DD-PBE0 on HSE06 geometries gives a silicon self-interstitial (Si_i) in alpha-quartz SiO2 (+1 charge state, S = 1/2, symmetry close to C1) (remark: the state is in doubt) a net spin on all the O atoms of 0.27 electrons and a net spin on all the Si atoms of 0.73 electrons. HSE06 predicts that a vacancy of Zr in ZrSiO4 (I41/amd) (charge -3, spin 1/2, about Cs symmetry) (remark: this charge is never the stable one; the state is in doubt) has a net spin on all the O atoms of 1.02 electrons, a net spin on all the Si atoms of -0.01 electrons and a net spin on all the Zr atoms of -0.01 electrons. DD-PBE0 on HSE06 geometries predicts that platinum at the zinc position (Pt_Zn) in zincite (ZnO) (spin-1/2 center with charge +1, near-Cs symmetry) has a net spin on all the O atoms of 0.37 electrons, a net spin on all the Pt atoms of 0.60 electrons and a net spin on all the Zn atoms of 0.04 electrons. DD-PBE0 on HSE06 geometries gives a pair made of an oxygen self-interstitial and an oxygen self-interstitial (O_i–O_i) in baddeleyite (ZrO2) (+1 charge state, S = 1/2, symmetry close to C1) a net spin on all the O atoms of 1.02 electrons and a net spin on all the Zr atoms of -0.03 electrons.